formula	space group	method	shear modulus (Hill average) [GPa]	Young's modulus (Hill average) [GPa]	elastic constant C11 [GPa]	elastic constant C12 [GPa]	elastic constant C13 [GPa]
Zn3Cd2Se2Te3	R3m	GGA-PBEsol	19.31	51.31	78.97	35.17	32.35